Calculations on the Au_Ni defect (next to 2 Cr, 2 Fe and 8 Ni) in CrFeNi6 (space group P4/mmm) (substituted fraction x = 1/24) with GAM yield a DOS within ~0.4 eV of E_F of 1.117 states/eV per atom, a near-E_F spin polarization of 1.79 %, a net spin magnetization integrated over the cell of 35.02 μB and a maximum local spin moment of 3.112 μB.

Calculations on As2SeTeTiZr (space group Imm2) with r2SCAN+rVV10 yield a DOS within ~0.4 eV of E_F of 0.207 states/eV per atom.

With HSE06 hybrid DFT, we obtain for the Cd_Ta defect in PdTa (space group P4/nmm) (substituted fraction x = 1/16) a DOS within ~0.4 eV of E_F of 0.361 states/eV per atom.

Calculations on a neutral Sn vacancy (8-fold site) in La2Pt4AuSn3 (space group P-4m2) (30-atom cell) with DFT (PBEsol) yield a DOS within ~0.4 eV of E_F of 0.564 states/eV per atom.

Calculations on the P_Se defect in Pd5Se2 (space group P-1) (substituted fraction x = 1/8) with optB88-vdW yield a DOS within ~0.4 eV of E_F of 0.606 states/eV per atom.

With r2SCAN+D3(BJ), we obtain for HfZr3MoC5 (space group R3m) a DOS within ~0.4 eV of E_F of 0.218 states/eV per atom.

Calculations on Sc2Pt4AlGe (space group Amm2) with DFT (PBEsol) yield a DOS within ~0.4 eV of E_F of 0.307 states/eV per atom.

Calculations on BaMoO3 (space group P63/mmc) with HSE06 hybrid DFT yield a DOS within ~0.4 eV of E_F of 0.313 states/eV per atom.

Calculations on the Va_Ag^{0} defect (next to 7 Ag and 3 Sb) in Ag3BaSb2 (space group P-1) (24 atoms per supercell) with HSE06 hybrid DFT yield a DOS within ~0.4 eV of E_F of 0.169 states/eV per atom.

With DFT (PBEsol), we obtain for the Au_Sn defect in CrSe4SnZn (space group Imma) (substituted fraction x = 1/4) a DOS within ~0.4 eV of E_F of 0.324 states/eV per atom, a near-E_F spin polarization of 3.85 %, a net spin magnetization integrated over the cell of 10.43 μB and a maximum local spin moment of 2.696 μB.

With DFT (PBEsol), we obtain for AlCu2Ga2NiSc2Zr (space group Amm2) a DOS within ~0.4 eV of E_F of 0.672 states/eV per atom and a highest Γ-point phonon frequency of the simulation cell of 311.9 cm^-1.

With r2SCAN+SOC, we obtain for the Va_Sc^{0} defect (13-fold site) in CSc4Se3 (space group Cmmm) (32 atoms per supercell) a DOS within ~0.4 eV of E_F of 0.313 states/eV per atom.

Calculations on Ge substituting for Si (3-fold site) in Hf2Ni2Si3 (space group P21/m) (1 in 12) with BEEF-vdW yield a DOS within ~0.4 eV of E_F of 0.414 states/eV per atom.

With DFT (PBEsol), we obtain for the Ni_Co defect in CoGa5U (space group P4/mmm) (substituted fraction x = 1/4) a DOS within ~0.4 eV of E_F of 0.983 states/eV per atom.

With r2SCAN meta-GGA, we obtain for Na substituting for Ti (3-fold site) in Ti3AlC2 (space group P63/mmc) (1 in 24) a DOS within ~0.4 eV of E_F of 0.353 states/eV per atom.

Calculations on Ni substituting for Cu in TaPtCu4 (space group F-43m) (25% Ni) with DFT (PBEsol) (remark: doubtful: the average over energy may be far from the value at the Fermi level itself, and can even change the other way) yield a DOS within ~0.4 eV of E_F of 0.500 states/eV per atom.